Calculated properties

Calculations on zinc molybdenum rhenium sulfide (ZnMo<sub>2</sub>Re<sub>2</sub>S<sub>8</sub>) (No. 44) with G0W0 with the Wannier-Mott model (from r²SCAN) (remark: estimated for the indirect exciton, with the direct one at 1.82 eV, and with the binding by the Wannier-Mott model) yield a computed optical gap by G0W0 and the Bethe-Salpeter equation of 1.74 eV. With the study of adsorption in HSE06+D4 (starting from r²SCAN's structures), we obtain for the (001) surface of Cr5SiB2 (I4/mcm) an adsorption energy of H by HSE06+D4 of -0.46 eV, an adsorption energy of N by HSE06+D4 of -1.42 eV and an adsorption energy of H less that of N by HSE06+D4 of 0.96 eV. Calculations on ordered TiGe<sub>0.5</sub>Si<sub>1.5</sub> (No. 59) with r2SCAN yield a mean energy of a set of vacancies of 0.63 eV. Calculations on strontium tantalum oxide (SrTa<sub>4</sub>O<sub>11</sub>) (No. 182) with r²SCAN+rVV10 yield a bulk modulus of 189 GPa. Calculations on the U-Ni compound UNi<sub>5</sub> (No. 216) with r2SCAN yield a volume of 12.6 Å³ per atom. With r2SCAN, we obtain for filled Re3B-type V<sub>3</sub>PN a volume of 11.0 Å³ per atom. With the RPA on parting layers (on PBEsol's orbitals, with r²SCAN+D4's spacing and relaxation), we obtain for ZrP<sub>2</sub>O<sub>6</sub>F<sub>2</sub> (No. 164) an exfoliation energy by the RPA of 10.1 meV/Å². Calculations on Cu19Sn16 (P1) with r²SCAN+rVV10 yield a density of 8.44 g/cm³, an energy above competing phases of 10 meV/atom, a cohesive energy of 3.83 eV/atom and a states at Fermi level of 0.34 per eV per atom. With r²SCAN+U, we obtain for gallium molybdenum oxide (GaMoO<sub>4</sub>) (No. 109) a magnetic moment of 0.00 μB per atom. Calculations on ZrS (P4/nmm) with r2SCAN yield a density of 5.68 g/cm³, an energy above competing phases of 197 meV/atom, a cohesive energy of 5.99 eV/atom and a states at Fermi level of 0.67 per eV per atom. Calculations on CuCrO4 (Cmcm) with PBEsol yield a density of 4.32 g/cm³ and a states at Fermi level of 0.43 per eV per atom. With r²SCAN+rVV10, we obtain for Sc<sub>6</sub>As<sub>2</sub>S (No. 12) a magnetic moment of 0.00 μB per atom. Calculations on the (010) face of Fe-Co-Al compound Fe<sub>2</sub>Co<sub>5</sub>Al (No. 55) with r2SCAN yield a surface energy of 2.41 J/m². With r2SCAN, we obtain for magnesium rhodium antimonide (Mg<sub>3</sub>Rh<sub>3</sub>Sb) (No. 166) a shear modulus of 56 GPa and a Young's modulus of 145 GPa. Calculations on strontium titanium oxide (Sr<sub>3</sub>TiO<sub>5</sub>) (No. 140) with r2SCAN yield a density of 4.77 g/cm³, an energy above competing phases of 63 meV/atom and a cohesive energy of 5.89 eV/atom. With r2SCAN, we obtain for silver bismuth tungsten selenide (Ag<sub>18</sub>Bi<sub>5</sub>WSe<sub>18</sub>) (No. 1) a formation energy of -0.16 eV per atom. Calculations on CdCa<sub>2</sub>SbP (No. 36) with HSE06 yield a computed least direct gap of 1.31 eV and a computed band gap with spin-orbit coupling of 0.94 eV. Calculations on AlCu<sub>2</sub>BSe<sub>4</sub> (No. 82) with HSE06 yield a computed least direct gap of 2.65 eV and a computed band gap with spin-orbit coupling of 2.60 eV. With r²SCAN+rVV10, we obtain for ordered Mg<sub>0.5</sub>Zn<sub>0.5</sub>Te<sub>0.5</sub>Se<sub>0.5</sub> (No. 160) a density of 4.51 g/cm³, an energy above competing phases of 38 meV/atom and a cohesive energy of 3.14 eV/atom. Calculations on La<sub>2</sub>CaS<sub>2</sub>F<sub>4</sub> (No. 139) with r2SCAN yield a density of 4.90 g/cm³, an energy above competing phases of 5 meV/atom and a cohesive energy of 5.86 eV/atom. With r2SCAN, we obtain for Zr2GeSi3 (C2221) a formation energy of -0.52 eV per atom. Calculations on strontium tin technetium oxide (Sr<sub>4</sub>Sn<sub>11</sub>TcO<sub>16</sub>) (No. 6) with r2SCAN yield a density of 5.63 g/cm³ and a cohesive energy of 4.70 eV/atom. With HSE06, we obtain for Sr<sub>6</sub>YRhB<sub>6</sub>O<sub>18</sub> (No. 148) a computed least direct gap of 4.41 eV. With r2SCAN, we obtain for scandium titanium germanide (Sc<sub>2</sub>Ti<sub>3</sub>Ge<sub>4</sub>) (No. 14) a largest atomic moment of 0.50 μB, a magnetisation of 0.12 T, a size of the spin polarisation at Fermi level of 1 % and a lead of parallel spins over the best other order of 5 meV per magnetic atom.